Na3Ca2UO6 in C2/m by r²SCAN+U => saturation magnetization 0.070 T
HfZrCo2 in Fm-3m by r2SCAN => magnetization M 0.48 μ_B/atom
Ba4ZrOs3O12 in R-3m by r2SCAN => Ba 5p orbital occupancy per atom 5.9, mean energy of the filled barium 5p states measured from the valence band edge -12.99 eV, Zr 4d orbital occupancy per atom 1.9, mean energy of the filled zirconium 4d states measured from the valence band edge -5.18 eV, Os 5d orbital occupancy per atom 5.7, mean energy of the filled osmium 5d states measured from the valence band edge -3.98 eV
Ba2Pd4Ge3As in P-4m2 by r2SCAN => absorption cross section per unit volume of a small sphere in water from 400 to 700 nm 30 μm²/μm³, absorption cross section per unit volume of a small sphere in water from 700 to 1350 nm 4.8 μm²/μm³
AgCuCo2F8 in Cmmm by r²SCAN+U => Drude plasma energy ħΩ_p 1.34 eV, RMS Fermi velocity 1.58 ×10⁵ m/s, λ × ρ0 46.0 ×10⁻¹⁶ Ω m², minimum plasma energy ħω_p 0.60 eV, max. plasma freq. 2.09 eV, product of resistivity and electron mean free path along the most favourable axis 20.4 ×10⁻¹⁶ Ω m²
Pb3I4Br2 in R-3m by r²SCAN+rVV10 => distance between the nearest lead and bromine atoms 3.05 Å, distance between the nearest lead and iodine atoms 3.23 Å
Rh2PdSi2 in P4/mbm by r2SCAN => lightness in the CIE L*a*b* color space 68, CIELAB a* 9, CIELAB b* (+ yellow, − blue) 1, CIELAB chroma C* 9
EuCO3 in Pnma by HSE06 => calculated bandgap energy 2.58 eV
Hf2ZrTiN4 in P2/m by r2SCAN => average atomic basin volume of hafnium from Bader analysis 10.7 Å³, average atomic basin volume of zirconium from Bader analysis 11.2 Å³, average atomic basin volume of titanium from Bader analysis 8.8 Å³, average atomic basin volume of nitrogen from Bader analysis 12.2 Å³
Ba2Sr2Bi2Se in I4/mmm by r²SCAN+rVV10 => electron eff. mass (ab plane) 0.23 m_e, electron m* (∥ c) 1.1 m_e
Tl2CuAsO4 in P2_1 by r2SCAN => hull distance 29 meV atom⁻¹, E_coh 3.85 eV atom⁻¹, crystal density 7.18 g/cc, formation enthalpy with spin-orbit coupling -1.025 eV atom⁻¹
Ti2MoAu in P4/mmm by r2SCAN => bulk modulus K 170 GPa